We ran r²SCAN+rVV10 on a free-standing (001) film of 6 cation layers cut from tetragonal (P42/nmc) Hf0.5Zr0.5O2 (indexed on a 3.6 × 3.6 × 5.2 Å cell, Hf and Zr in alternate planes, at +1.5% biaxial strain, bare) (remark: not checked against measurements; it may have no barrier to the lower form; only metastable) and found that its effective co-ordination number of cation layer 1, counting inwards from each face and averaging the two is 4.8, its effective co-ordination number of cation layer 2, counting inwards from each face and averaging the two is 5.8 and its effective co-ordination number of cation layer 3, counting inwards from each face and averaging the two is 6.0.

When a free-standing (211) film of 5 cation layers cut from antipolar orthorhombic (Pbca) ZrO2 (indexed on a 10.1 × 5.3 × 5.1 Å cell, at -3% biaxial strain, bare) is calculated with r²SCAN+rVV10 (remark: not checked against measurements), the effective co-ordination number of cation layer 1, counting inwards from each face and averaging the two is 5.8, the effective co-ordination number of cation layer 2, counting inwards from each face and averaging the two is 6.7 and the effective co-ordination number of cation layer 3, counting inwards from each face and averaging the two is 6.7.

When a free-standing (110)-cut membrane of rutile-structured GeO2 (P42/mnm) comprising 4 cationic layers (p(2×1), both faces with 1 O replaced by 2 F apiece, per 36 Å² cell) is calculated with r²SCAN+rVV10 (remark: not checked against measurements), the effective co-ordination number of cation layer 1, counting inwards from each face and averaging the two is 5.6 and the effective co-ordination number of cation layer 2, counting inwards from each face and averaging the two is 6.0.

We ran r²SCAN+rVV10 on a free-standing 4-cation-layer (0001) slab of hexagonal P-3m1 La2O3 (1 O removed per face with 2 F added for each, per 53 Å² cell, 2×2 periodicity, orientation indexed to a = 3.9 Å, b = 3.9 Å, c = 6.1 Å) (remark: not checked against measurements; it may have no barrier to the lower form; only metastable) and found that its layer-resolved ECoN, cation layer 1 from the higher-E_vac surface is 5.4, its layer-resolved ECoN, cation layer 2 from the higher-E_vac surface is 5.8, its layer-resolved ECoN, cation layer 3 from the higher-E_vac surface is 5.8 and its layer-resolved ECoN, cation layer 4 from the higher-E_vac surface is 5.2.

When a wurtzite ZnO (0001) slab model (space group P63mc, 6 cation layers, no substrate) (2 by 2 cell, the positive face taking up 3 Cl⁻ and the negative face the same number of H⁺ for every 36 Å²) is calculated with r²SCAN+rVV10 (remark: not checked against measurements), the effective coordination number in cation layer 1, counted from the positively polarized surface is 4.4, the effective coordination number in cation layer 2, counted from the positively polarized surface is 3.9, the effective coordination number in cation layer 3, counted from the positively polarized surface is 4.0, the effective coordination number in cation layer 4, counted from the positively polarized surface is 4.0, the effective coordination number in cation layer 5, counted from the positively polarized surface is 3.9 and the effective coordination number in cation layer 6, counted from the positively polarized surface is 3.8.